Computed values

Compound	Space group	Case	Functional	Remark	Result
orthorhombic Rh6ZrSc5	Cmmm	(010) facet, t_film = 6.7 Å	r²SCAN+rVV10	-	DOS near E_F (about ±0.2 eV) 0.650 states/eV per atom
hexagonal Cu2NiCo	P-6m2	(11-20) facet, t_film = 6.2 Å	HSE06 hybrid DFT	doubtful: the cells may be in different spin or electronic states, so their differences needn't come from the stated change	DOS near E_F (about ±0.2 eV) 0.285 states/eV per atom; spin polarization near E_F -16.90 %; largest single-site spin moment (m_max) 2.087 Bohr magnetons
monoclinic Y5SiSe5	C2/m	(100) facet, t_film = 6.1 Å	DFT (PBEsol)	-	DOS near E_F (about ±0.2 eV) 0.316 states/eV per atom
ZnAu5Sr	-	(100) film, thickness t ≈ 11 Å	HSE06 hybrid DFT	doubtful	DOS near E_F (about ±0.2 eV) 0.267 states/eV per atom
hexagonal SnPdZr	P63/mmc	(11-20) facet, t_film = 9.3 Å	r²SCAN+D3(BJ)	-	DOS near E_F (about ±0.2 eV) 0.692 states/eV per atom
AuAg	Pmma	(001) surface, 20.0 Å film	OFR2	-	DOS near E_F (about ±0.2 eV) 0.285 states/eV per atom
tetragonal Pd3Sc2Mg	P4/mmm	-	MVS	-	DOS near E_F (about ±0.2 eV) 0.519 states/eV per atom
NbMo4SSe9	Cm	sheet, 1 layer	r2SCAN meta-GGA	-	DOS near E_F (about ±0.2 eV) 0.421 states/eV per atom
hexagonal Ir3V	P63/mmc	(0001) facet, t_film = 4.3 Å	r2SCAN meta-GGA	-	DOS near E_F (about ±0.2 eV) 1.226 states/eV per atom
RuB	-	(11-20) film, thickness t ≈ 7 Å	r2SCAN meta-GGA	-	DOS near E_F (about ±0.2 eV) 0.478 states/eV per atom
tetragonal Ag4Au	I4/mmm	(110) facet, t_film = 8.1 Å	DFT-LDA	doubtful	DOS near E_F (about ±0.2 eV) 0.294 states/eV per atom
tetragonal Sn4Ag	P4/nbm	(101) facet, t_film = 4.4 Å	DFT (PBEsol)	doubtful	DOS near E_F (about ±0.2 eV) 0.389 states/eV per atom